Al substituting for one N atom 2.1 Å below the (100) surface of TiN; rev-vdW-DF2 (remark: metastable, as a structure with a displaced host atom lies over 1 eV lower); height of Al relative to the top atomic plane of the clean surface -1.65 Å; shift of Al from its lattice site 0.50 Å; nearest-neighbor Al–Ti distance 2.28 Å; nearest-neighbor Al–N distance 2.77 Å; QTAIM charge of Al 0.18 e; max. host atom displacement 0.81 Å